Computed values

r²SCAN+rVV10 run on initially bare Cu(111), after adsorbing 1.5 Br per nm², 0.66 nm² cell (remark: from a provisional projection) finished: mean ICOHP of the intact back bonds to Cu before the modification (surface Cu bonded to 1 Br of the added atoms) = -0.86 eV, mean ICOHP of the intact back bonds to Cu after the modification (surface Cu bonded to 1 Br of the added atoms) = -0.80 eV